YCr2C2 (Fddd, #70) | r2SCAN | absorption cross section per unit volume of a small sphere in water from 400 to 700 nm 16 μm²/μm³ | absorption cross section per unit volume of a small sphere in water from 700 to 1350 nm 5.9 μm²/μm³
Zr4InGaN2 (P-6m2, #187) | r2SCAN | absorption cross section per unit volume of a small sphere in water from 400 to 700 nm 14 μm²/μm³ | absorption cross section per unit volume of a small sphere in water from 700 to 1350 nm 5.1 μm²/μm³
Sc3Pt2Zn3 (P-62m, #189) | r2SCAN | absorption cross section per unit volume of a small sphere in water from 400 to 700 nm 21 μm²/μm³ | absorption cross section per unit volume of a small sphere in water from 700 to 1350 nm 5.1 μm²/μm³
Zr2Co2Pt (P4/mbm, #127) | r2SCAN | absorption cross section per unit volume of a small sphere in water from 400 to 700 nm 12 μm²/μm³ | absorption cross section per unit volume of a small sphere in water from 700 to 1350 nm 4.5 μm²/μm³